Compound, Space group, Case, Theory, Remark, ΔE_f [eV]
Al2GaN3, "Cm, No. 8", "neutral N vacancy (VN) (site 2 of 6), relative to the pure elements, supercell of 36 atoms", PBE, doubtful: it includes the strain energy of another functional's geometry, 5.7
zirconium mononitride, "P6_3/mmc, No. 194", "neutral N vacancy (VN), 36-atom supercell, N-rich conditions", PBE, doubtful: it includes the strain energy of another functional's geometry, 3.3
SnSi3Ge4, "Pmm2, No. 25", "neutral Si-on-Sn antisite defect (SiSn), relative to the pure elements, supercell of 32 atoms", PET-MAD-S 1.6 (machine-learned potential), -, -0.1
ScTaInC, P-6m2, "neutral Ta vacancy, 32-atom cell, from the pure elements", PBEsol, -, 5.0